DFT results

Compound & Space group & Case & Method & Remark & Result \\
\hline
MoF4(ads) on the mixed Mo–Si termination of tetragonal MoSi2(110) & - & - & optB88-vdW//rev-vdW-DF2 & the same calculation in rev-vdW-DF2 missed its lab check & ΔE_ads (negative for stable adsorption) -4.06 eV; formation energy relative to Mo(s), HF(g) and H2(g) -4.09 eV \\
gas-phase reaction SeH2 + H2O → SeH(OH) + H2 & - & - & transition-state theory on PBE0-D3(BJ) & not checked against measurements; the barrier from the reactants' complex may be much higher & base-10 logarithm of the per-molecule reaction rate in s⁻¹ at 200 °C and p(co-reactant) = 100 Pa -35.9; base-10 logarithm of the per-molecule reaction rate in s⁻¹ at 300 °C and p(co-reactant) = 100 Pa -29.0; base-10 logarithm of the per-molecule reaction rate in s⁻¹ at 400 °C and p(co-reactant) = 100 Pa -24.1 \\
restructured pre-fluorinated monoclinic ZrO2(-111) carrying F, following adsorption of 6.0 HF molecules per nm² & - & periodic surface cell, 1.33 nm² in area & RPBE//r2SCAN+rVV10 & a rebuilt layer, which a real surface needn't reach & change in vacuum level on surface modification, aligned to the potential in the slab interior -0.29 eV \\
monoclinic HfO2 & P21/c & interstitial H next to interstitial H, charge -1, spin 1/2, about Ci symmetry, nucleus: H with 1 H at 0.84 Å and 2 Hf at 2.05 to 2.48 Å, part of the defect and with the most spin, mean of 2 alike & hybrid DFT (HSE06) & this charge is never the stable one & smallest-magnitude principal value of the ¹H hyperfine tensor 121 MHz; ¹H principal hyperfine coupling constant (intermediate in magnitude) 125 MHz; ¹H A-tensor principal component of greatest magnitude 166 MHz \\